Simulation summary

compound	space group	case	functional	remark	result
4H-SiC	P63mc	interstitial B, net spin 1 μB at charge 0 and 0 μB at charge -1	r2SCAN + one-dimensional multiphonon theory with HSE06 coupling	one charge is never the lowest (negative U); other routes probably dominate; such values missed their lab check badly, and real capture can be far faster	direct MPE hole capture cross section at 300 K (initial charge -1) 8.8e-20 cm²
monoclinic HfO2	P2_1/c, #14	H_i–N_i pair, overall spin moment 0 μB when the defect charge is 0, 1 μB when it is -1	HSE06 + one-dimensional multiphonon theory	one charge is never the lowest (negative U); from an extrapolated curve; other routes probably dominate; such values missed their lab check badly, and real capture can be far faster	electron trapping cross-section at 300 K, direct multiphonon mechanism, trap charge 0 before capture 4.1e-22 cm²; electron trapping cross-section at 150 K, direct multiphonon mechanism, trap charge 0 before capture 2.3e-23 cm²; electron trapping cross-section at 450 K, direct multiphonon mechanism, trap charge 0 before capture 2.9e-21 cm²; direct multiphonon electron capture coefficient at 300 K for the defect in charge state 0 3.8e-15 cm³/s; Eσ for electron capture near 300 K, initial charge state q = 0 0.13 eV
beta-Si3N4	P63/m	B on Si's site next to interstitial H, net spin 1 μB at charge -1 and 0 μB at charge -2, in a metastable form at charge -1	HISS + one-dimensional multiphonon theory with HSE06 coupling	it has rearranged away from the named sites; one charge is never the lowest (negative U); the pair isn't bound at some charges; from an extrapolated curve; other routes probably dominate; such values missed their lab check badly, and real capture can be far faster	direct MPE hole capture cross section at 300 K (initial charge -2) 1.2e-17 cm²
wurtzite GaN	P6_3mc, #186	P_N defect, overall spin moment 1 μB when the defect charge is +1, 0 μB when it is 0	HSE06 + one-dimensional multiphonon theory	from an extrapolated curve; near or past the s-wave limit, so it only shows fast capture; such values missed their lab check badly, and real capture can be far faster	direct MPE hole capture cross section at 300 K (initial charge 0) 4.6e-14 cm²; direct MPE hole capture cross section at 150 K (initial charge 0) 7.1e-14 cm²; direct MPE hole capture cross section at 450 K (initial charge 0) 3.5e-14 cm²; direct multiphonon rate coefficient for hole capture at T = 300 K into the defect with initial charge q = 0 4.7e-07 cm³/s; thermal activation energy of σp near 300 K, hole capture by the defect in charge state 0 -0.02 eV